We ran r²SCAN+rVV10 on the band of the symmetric N-C stretch of CH3 bonded to N (one mode per cell) at the reacting site before the step O-H* + O-SiMe2(NMe2)* → (O)2SiMe2* + HNMe2 (earlier: SiMe2(NMe2)2 binds at O-H and loses NMe2 as HNMe2) on amorphous SiO2 with 4.1 OH per nm² (1.5 nm² cell) (remark: not checked against measurements; one small patch, and a learned potential made the glass) and found that its IR band intensity per simulation cell (electric field along the surface normal) is 0.0 km/mol.
When the band of the C-C stretch of CH bonded to two C (mixed with the bend of CH bonded to two C; the 3rd highest in wavenumber of 3 such; one mode per cell) at the reacting site after the step Si-H* + CoCp2 → Si-C5H5* + CoH(C5H5) on H-passivated Si(100)-2×1 surface made up of H–Si–Si–H dimers (in-plane cell area of 1.2 nm²) is calculated with r²SCAN+rVV10 (remark: not checked against measurements; the product may have lower forms), the IR band intensity per simulation cell (electric field along the surface normal) is 0.1 km/mol.
We ran PBEsol on the band of the antisymmetric deformation of CH3 bonded to C (2 modes per cell) at the reacting site after the step O-SiMe3* + ZnEt2 → O-ZnEt* + SiMe3Et (earlier: SiMe3(NMe2) binds at O-H and loses NMe2 as HNMe2) on hydroxylated α-Al2O3(0001), with 15.3 bridging OH per nm² (1.4 nm² cell) (remark: not checked against measurements; another conformer than in r2SCAN+rVV10; the product may have lower forms) and found that its IR band intensity per simulation cell (electric field along the surface normal) is 1.6 km/mol.